| Compound | Space group | Case | Functional | Remark | Result |
|---|---|---|---|---|---|
| bare AlN (10-10) substrate | - | N atom (in C2H6N; bonded to 2 C, and to Al of the surface) of reacted ZrCp(NMe2)3 (split into C9H17N2Zr (on Al and N) and C2H6N (on Al)), at a coverage of 0.59/nm² | r2SCAN on r2SCAN+rVV10 geometries | other products may be lower | Bader charge of N (ground state) -1.47 e; Bader charge of N (with the core hole, counting its charge) -1.29 e; adsorbate's gain of Bader electrons with the core hole (which overstates the charge transfer) 0.16 |
| Si vacancy near the Si4O5N2/Si(001) interface | - | 3.4 Å past interface 1 into silicon, position bonded to 4 Si, electron chemical potential at the Si VBM, atomic chemical potential from Si | HISS | one site in one model; a nearby site is lower; a lower state of another sort isn't counted; not converged with the cell's size; not checked against measurements | formation energy (charge -2) 7.21 eV |
| gaseous VCp(OH) | - | name: (cyclopentadienyl)(hydroxo)vanadium | B2GP-PLYP-D3(BJ)//ωB97X-D3(BJ) | not checked against measurements; the ion is at best metastable | adiabatic electron affinity -0.31 eV; anion vertical detachment energy 0.26 eV |
| m-HfO2(-111) fluorinated to 18.3 F per nm² | - | ligand transfer F* + Si(CH3)3(NMe2) → NMe2* + SiF(CH3)3, which hands NMe2 to a top Hf atom (originally bonded to 5 F and 3 O), surface area of 1.31 nm² per cell | r2SCAN+rVV10 | this method missed its lab check on barriers; a lower path may exist; the starting site has a lower form; the surface is metastable, as it has a lower form | activation barrier (from the adsorbed state) 1.18 eV; transition-state energy (relative to the separated reactants) 0.53 eV; reverse barrier (from the adsorbed products) 0.79 eV; overall barrier (largest rise from any state to a later one, desorption included) 1.18 eV |
| the second transition state in the aqueous oxidation of the Si-Ge bond of Si(GeH3)(SiH3)(OH)-GeH3 (a cluster model of SiGe) by H2O2 | - | 3 further explicit waters, etchant at 1 mol/L, multistep oxidation; at this point: Ge-O forms, Si-Ge breaks, O-O breaks and 4 H transfers | ωB97M-V/SMD//B3LYP-D4 | - | Si-Ge Wiberg bond order (bond to the leaving group) 0.64; intrinsic atomic orbital charge on the central Si 0.83 e; intrinsic atomic orbital charge on the leaving Ge 0.03 e |
| amorphous GeO2 | - | one HF molecule, at one cell's lowest site, centred 2.63 Å from the nearest atom of the undisturbed glass, closest contact H to O 1.72 Å, at rest | r2SCAN+rVV10 | a learned potential made the glass | harmonic wavenumber of the guest with the glass held still (highest mode) 3280 cm-1; harmonic wavenumber of the guest with the glass held still (2nd highest mode) 730 cm-1; harmonic wavenumber of the guest with the glass held still (3rd highest mode) 640 cm-1; harmonic wavenumber of the guest with the glass held still (4th highest mode) 220 cm-1; harmonic wavenumber of the guest with the glass held still (5th highest mode) 160 cm-1; harmonic wavenumber of the guest with the glass held still (6th highest mode) 110 cm-1 |
| Gd-doped layered hexagonal GaN (33.3% of cation sites, layers held flat) | - | pinned to the wurtzite polymorph's (0001) surface mesh, biaxial in-plane strain of 0%, cation disorder from a single Ga32Gd16N48 SQS | r²SCAN | not checked against measurements | lattice constant a 3.413 Å; lattice constant c 5.399 Å |
| Nb4N3 | I4/mmm | Sc migration by the vacancy mechanism, on Nb's site, paired with a vacancy of Nb, rich limits set by the pure elements or spontaneous vacancies, ignoring other compounds | optB86b-vdW on r2SCAN geometries | the same calculation in r2SCAN missed its lab check; diffusion in real samples may be far faster | activation energy of diffusion with equilibrium vacancies (Nb-rich) 5.70 eV; activation energy of diffusion with equilibrium vacancies (N-rich) 3.69 eV |